Sb3AsO2S4 (space group P1), scheme: MBD-FI, parts: layers; HSE06+TS (on r²SCAN+D4's structures); exfoliation energy per unit area (HSE06+TS-vdW) 22.7 meV/Å²